formula  symmetry  method  calculated band gap [eV]  expt.
MgZnO<sub>2</sub>  No. 25  GW (G0W0 from PBEsol)  3.17  Mg0.5Zn0.5O (alloy): band gap 4.5 eV (film, metastable solid solution)